Simulation summary

When Ta2RhAu in #123 is calculated with rev-vdW-DF2 (remark: doubtful: it includes the strain energy of another functional's geometry), the enthalpy of mixing ΔH_mix from the P4/mmm end members TaRh and TaAu is -21.00 meV per atom. We ran RPA@r2SCAN on Ta4Rh3Au in #139 and found that its enthalpy of mixing ΔH_mix from the P4/mmm end members TaRh and TaAu is 0.439 meV per atom.